Calculated properties

1. tetragonal AgTe2Se (I4/mmm), -1.5% uniaxial strain parallel to [001]: DFT (PBEsol) (remark: without LO-TO splitting) highest optical phonon frequency at Γ 141 1/cm
2. orthorhombic indium monoselenide (Pnnm), cell parameters taken from InS: PET-MAD-S 1.6 (machine-learned potential) (remark: without LO-TO splitting) highest optical phonon frequency at Γ 253 1/cm; vs experiment: unstrained InSe (γ (3R), R3m): highest zone-centre phonon 225 cm⁻¹ (single crystal, A1 nonpolar mode, Raman scattering)
3. rhombohedral In3AlO6 (R3): DFT (PBE) (remark: without LO-TO splitting) highest optical phonon frequency at Γ 607 1/cm
4. Pt2In3 (P-3m1): DFT (PBE) (remark: without LO-TO splitting) highest optical phonon frequency at Γ 167 1/cm
5. tetragonal Cu4Co3Ni (P4/mmm): EAM (force field) (remark: without LO-TO splitting) highest optical phonon frequency at Γ 302 1/cm
6. YGaN2 (P-4m2): MACE-MPA-0+D3(BJ) (machine-learned potential) (remark: without LO-TO splitting) highest optical phonon frequency at Γ 576 1/cm
7. monoclinic RuCoNi2Si8 (P2/m): PET-OMat-S (machine-learned potential) (remark: without LO-TO splitting) highest optical phonon frequency at Γ 379 1/cm
8. tetragonal Na4Mg2CS2 (P4/mmm): DFT (PBE) (remark: without LO-TO splitting) highest optical phonon frequency at Γ 374 1/cm
9. cubic iron palladium (Pm-3m): DFT (PBEsol) (remark: not the ground state; without LO-TO splitting) highest optical phonon frequency at Γ 180 1/cm
10. La2MnFeO6 (Fm-3m): PET-OMat-S (machine-learned potential) (remark: without LO-TO splitting) highest optical phonon frequency at Γ 619 1/cm
11. tetragonal Ba2SrZr3O9 (P4/mmm): rigid-ion Morse (force field) (remark: without LO-TO splitting) highest optical phonon frequency at Γ 880 1/cm
12. rhombohedral Zn2SSe (R3m), +0.8% uniaxial strain parallel to [0001]: DFT (PBEsol) (remark: without LO-TO splitting) highest optical phonon frequency at Γ 297 1/cm
13. cubic SrNaIn2 (Fm-3m), -2.4% axial strain along [110] at fixed cross-section: PET-OMat-S (machine-learned potential) (remark: without LO-TO splitting) highest optical phonon frequency at Γ 156 1/cm
14. tetragonal hafnia (P42/nmc), (110) biaxial strain, ε = -1.5%: DFT (PBE) (remark: without LO-TO splitting) highest optical phonon frequency at Γ 671 1/cm; vs experiment: unstrained HfO2 (monoclinic, P21/c): highest zone-centre phonon 774 cm⁻¹ (highest Raman-active mode, Raman spectroscopy)
15. tetragonal RuNi3CuAl5 (P4mm): SevenNet-0 (machine-learned potential) (remark: without LO-TO splitting) highest optical phonon frequency at Γ 341 1/cm
16. WGe2SiO8 (Cmm2): PET-OMat-S (machine-learned potential) (remark: without LO-TO splitting) highest optical phonon frequency at Γ 849 1/cm